Computed values

formula, symmetry, case, method, formation energy E_f [eV]
W3MoSi2C6, P3m1, "neutral Si vacancy (site 1 of 2), 48-atom cell, from the pure elements", PBEsol, 4.6